DFT results

(-111)-oriented monoclinic ZrO2 after surface hydroxylation (4.5 × 10¹⁴ OH/cm² in bridging sites), surface Zr atom (bonded to 6 O, and to O of the adsorbate; 1.3 Å below the adsorbate-free surface's top heavy atom) beside intact adsorbed H2O, surface coverage 0.75 nm⁻²
functional: HSE06 ΔSCF on r2SCAN+rVV10 geometries
remark: its lab check passed, but had no case like this; a bond of the surface opens; less sure for a transition metal in a compound
ΔBE(Zr 3d5/2) vs. the substrate peak: 0.36 eV